DFT results

With DD-PBE0 on HSE06 geometries, we obtain for Li on Al's site next to Sc on Al's site in wurtzite AlN (space group P63mc) (charge 0, spin 1, about Cs symmetry, nucleus: Al with 4 N at 1.87 to 1.88 Å, 1.88 Å from the atom with the most spin, mean of 2 alike) (remark: the isotropic part lacks core polarization) an isotropic ²⁷Al hyperfine coupling a of -13.5 MHz and an axial ²⁷Al hyperfine coupling b (A∥ = a + 2b) of 0.46 MHz.

With DD-PBE0 on HSE06 geometries, we obtain for a nearest-neighbor V_O–Hf_Al pair in theta-alumina (charge 0, spin 1/2, on the Al site with 6 O at a mean 1.93 Å and the O site with 3 Al at a mean 1.79 Å, about Cs symmetry, nucleus: Al with 6 O at 1.86 to 2.02 Å, 3.21 Å from the atom with the most spin, mean of 2 alike) (remark: the isotropic part lacks core polarization) an isotropic ²⁷Al hyperfine coupling a of 10.4 MHz and an axial ²⁷Al hyperfine coupling b (A∥ = a + 2b) of 0.66 MHz.